Simulation summary

r2SCAN predicts that tetragonal H2Li2P2Zn3 (P4_2/nmc) has a volume per atom of 16.0 Å³ per atom.